DFT results

[r2SCAN+rVV10] GeBi2Te4 in R3m (remark: doubtful): electron band mass = 0.15 m₀
[SevenNet-0 (machine-learned potential)] CaCuP in P63/mmc, +0.5% biaxial strain in the (0001) plane: volume = 18.7 Å3/atom
[PBEsol] CdZn5O6 in Cm, -0.8% uniaxial strain parallel to [001]: lattice parameter along the a axis = 12.13 Å, b = 3.291 Å, unit-cell parameter c = 7.766 Å, mass per unit volume = 5.931 g/cm^3, mean NN distance = 1.986 Å, distance from oxygen to the closest atom in its first coordination shell = 1.948 Å
[PBEsol] Nb2CN in Amm2: lattice parameter along the a axis = 4.416 Å, b = 4.412 Å, unit-cell parameter c = 13.25 Å, mass per unit volume = 8.177 g/cm^3, mean NN distance = 2.183 Å
[PBE] Na3ScI6 in Fm-3m, at 1.5 GPa: theoretical energy band gap = 2.13 eV
[PBEsol] Ti3Ta2Co4Cu in P4mm: volume = 13.3 Å3/atom
[PET-OMAD-S (machine-learned potential)] BaPbZr2O6 in P4/mmm, under biaxial strain of +1% in the (001) plane: strain energy = 3.008 meV/atom, mean in-plane stress σ∥ (positive = tensile) = 3.275 GPa
[r2SCAN+D3(BJ)] In3GaSe3S in P3m1, under biaxial strain of +2% in the (0001) plane: strain energy = 6.228 meV/atom, mean in-plane stress σ∥ (positive = tensile) = 1.757 GPa